DFT results

1. orthorhombic CaBiVO5 in No. 61: r2SCAN density 5.32 g/cc, formation energy with respect to competing phases -39 meV per atom, cohesive energy 5.43 eV/atom
2. monoclinic Ag2Al2TeSe3 in No. 5, (101)-oriented surface: the study of adsorption in HSE06+D4 (starting from r2SCAN+rVV10's structures) (remark: at this coverage) E_ads(O) from HSE06+D4 0.80 eV, HSE06+D4 adsorption energy difference (O minus S) 0.784 eV
3. Hf4GaN2 in Cmcm: PBEsol G-modulus 103 GPa, modulus of elasticity 263 GPa
4. orthorhombic Hf2ZrNi4Si4 in No. 71: r2SCAN atomic volume 14 Å³/atom
5. trigonal Bi2Ge2Te5 in No. 156, no spin: r2SCAN+D4 density 7.08 g/cc [lab value: Bi2Ge2Te5 (trigonal, P-3m1): density = 7.28 g/cm³ (87 K, from X-ray cell)]
6. tetragonal Pt2Si: r2SCAN formation energy -0.8 eV/atom [lab value: formation enthalpy = -213 kJ/mol (298 K)]
7. rhombohedral Nb3Mo3SnSi in No. 146, (01-12)-oriented surface: r2SCAN surface energy σ 2.5 J/m^2
8. monoclinic Mn2Fe3Ga3 in No. 12: r2SCAN magnetic moment per atom 1.8 μB/atom
9. rhombohedral CdGa4As4S in No. 160: derived from HSE06, and from the study of doping limits (r2SCAN, against HSE06's band edges) energy difference between the n-type and p-type doping limits 1.65 eV
10. wurtzite-stannite Ag2HgSnS4: HSE06+D3 calculated min. direct gap 1.12 eV, calculated fundamental gap including spin–orbit effects 1.11 eV, density 5.79 g/cc, formation energy with respect to competing phases -8 meV per atom [lab value: band gap = 1.32 eV (wurtzite-stannite); Ag2HgSnS4 (orthorhombic): density = 5.774 g/cm³ (calculated from lattice parameters, X-ray)]
11. Li3DyPd8Sn4 in P4/mmm, (100) surface: r2SCAN surface energy σ 0.9 J/m^2
12. orthorhombic Ir3Si4 in No. 62: r2SCAN equilibrium crystal shape (ECS) elongation 1.13, flatness of the minimum-surface-energy crystal shape 1.08, dominant facet family's share of the equilibrium crystal shape (ECS) area 37 %, area-weighted mean surface energy from the Wulff construction 1.79 J/m^2, formation energy of a 5 nm nanoparticle -0.498 eV/atom, sphericity (Wulff construction) 0.93
13. rhombohedral TiVC2 in No. 166, F at infinite dilution: r2SCAN C-site substitutional solution enthalpy of F -3.64 eV, ΔH_sol(F on C site) at saturation 0.58 eV, volume change per F atom substituting for C 5.0 Å^3
14. Zn2GaO2N in P63mc: r2SCAN bulk modulus 166 GPa
15. tetragonal Ta4Co4Si7 in No. 139, (100)-oriented surface: r2SCAN ΔE_F* (r2SCAN) -1.374 eV
16. LaCuS2 in P21/c: r2SCAN G-modulus 39 GPa, modulus of elasticity 99 GPa
17. rhombohedral PtSi64 in No. 166, Co interstitial (Co_i): the study of a defect (r2SCAN, against HSE06's band edges) defect formation energy E_f (E_F at midgap, most favorable chemical potentials) 2.41 eV, midgap interstitial formation energy E_form relative to the elemental phase 1.17 eV
18. BaCuScS3 in Cmcm: r2SCAN+rVV10 atomic volume 21 Å³/atom
19. rhombohedral Sc17VB36 in No. 166: r2SCAN bulk modulus 198 GPa
20. hexagonal Ti16ReC8As7 in No. 187: r2SCAN magnetic moment per atom 0.0 μB/atom
21. tetragonal MgZnS2 in No. 115, (113)-oriented surface: r2SCAN surface energy σ 0.8 J/m^2
22. tetragonal PbCu7In8S16 in No. 82: r2SCANh atomic volume 22 Å³/atom
23. MgO in Fm-3m: HSE06 calculated min. direct gap 6.54 eV [lab value: band gap = 7.8 eV (magnesia)]
24. Bi2InNbO7 in Imma: an optimally tuned hybrid (PBE-based, with a spin-orbit correction) calculated E_g^dir − E_g (optimally tuned hybrid) 0.00 eV
25. K2Pb2Te3 in C2/c, (201) surface: r2SCAN+rVV10 surface energy σ 0.3 J/m^2
26. orthorhombic CuCrO4 in No. 63: r2SCAN+U calculated band-gap energy 1.8 eV
27. tetragonal Ta3Tc in No. 123: r2SCAN bulk modulus 234 GPa
28. hexagonal LaMg3Ag2 in No. 191: r2SCAN+rVV10 atomic volume 23 Å³/atom
29. monoclinic MnFe3Ni6 in No. 11: r2SCAN mean energy for a set of vacant lattice sites 1.72 eV
30. monoclinic Ba7CaW16O48 in No. 12: r2SCAN+U atomic volume 15 Å³/atom
31. orthorhombic Zr4GeC2 in No. 63: r2SCAN formation energy -0.9 eV/atom
32. BeCdSn2As4 in I-42m: HSE06 calculated min. direct gap 0.67 eV, calculated fundamental gap including spin–orbit effects 0.55 eV